Calculated properties

- 4H-SiC (space group P63mc), O on C's site next to Ti on Si's site, 4H polytype, charge -1, spin 1/2, on the hexagonal site of C and the quasi-cubic site of Si, about Cs symmetry, nucleus: Si with 3 C at 1.88 to 1.93 Å and 1 Ti at 2.61 Å, 2.61 Å from the atom with the most spin: DD-PBE0 on HSE06 geometries atomic spin population (Voronoi partitioning) 0.011 electrons
- HfO2 (space group Pca21), La on Hf's site next to Ta on Hf's site, charge -1, spin 1/2, about C1 symmetry, nucleus: Hf with 7 O at 2.04 to 2.24 Å, 3.51 Å from the atom with the most spin: r2SCAN on HSE06 geometries (remark: the electron may be partly the host's own) atomic spin population (Voronoi partitioning) 0.004 electrons